DFT results

With Boltzmann transport at a constant relaxation time (r2SCAN's bands fitted to HSE06's, with spin-orbit coupling), we obtain for Ac3NaGeTe3 in Pm-3m a complexity factor N_v*K* at a hole doping level of 10²⁰ cm⁻³ and T = 300 K of 2.2. Calculations on ordered HfTe0.75Se1.25 in R3m with Boltzmann transport at a constant relaxation time (r2SCAN's bands fitted to HSE06's, with spin-orbit coupling) yield a complexity factor N_v*K* at a hole doping level of 10²⁰ cm⁻³ and T = 300 K of 0.8. With Boltzmann transport at a constant relaxation time (r2SCAN's bands fitted to HSE06's, with spin-orbit coupling), we obtain for Al2Si5As2 in P3m1 a complexity factor N_v*K* at a hole doping level of 10²⁰ cm⁻³ and T = 300 K of 0.7.